Ga2AlN3 in Cm, Cm order with 39% unlike pairs; DFT (LDA); formation enthalpy -1.13 eV atom⁻¹
LuBiO4 in P2_1/c; r2SCAN+D3(BJ); formation enthalpy -2.23 eV atom⁻¹
Ge3P4 in P-43m; hybrid DFT (HSE06); formation enthalpy 0.03 eV atom⁻¹
Ta2Sn3Se10 in P-3m1; rev-vdW-DF2; formation enthalpy -0.47 eV atom⁻¹